Simulation summary

Q: What does TASK give for an N vacancy near the interface of Si₃N₄ on polar Al₀.₂₅Ga₀.₇₅N surfaces (1.8 Å into the amorphous Si3N4 from interface 2, the N face, (000-1), of Al0.25Ga0.75N against Si3N4, at a site bonded to 3 Si) (remark: one site in one model; a metastable level in HSE06; the carrier is trapped on other atoms nearby; the same calculation in HSE06 missed its lab check)?
A: The thermodynamic charge transition level ε(0/-1) referenced to the Al₀.₂₅Ga₀.₇₅N valence band maximum is 1.32 eV.

Task: estimate the TASK result for V_O near the Al₂O₃/Al₀.₂₅Ga₀.₇₅N(0001) interface (0.8 Å into the amorphous Al2O3 from interface 1, the Ga face, (0001), of Al0.25Ga0.75N against Al2O3) (remark: one site in one model; a metastable level in HSE06; a nearby site is lower; a lower state of another sort isn't counted; a lower structure may be missing; the same calculation in HSE06 missed its lab check).
Answer: thermodynamic charge transition level ε(+2/+1) referenced to the Al₀.₂₅Ga₀.₇₅N valence band maximum 1.93 eV